## reduced-density amorphous InGaZnO4 (ρ = 5.24 g cm⁻³), O atom (bonded to 2 In and 2 Ga; 2.97 Å from the defect) at an O vacancy holding one H (charge +1; as H on metal; the missing O was bonded to 2 Ga and 1 Zn; nearest metals Ga at 1.9 Å, Zn at 2.7 Å, Ga at 3.1 Å, Zn at 3.2 Å and Ga at 3.3 Å)
LAK on r2SCAN geometries results
remark: such values missed their lab check; a learned potential made the glass
quadrupole coupling C_Q of ¹⁷O: 2.41 MHz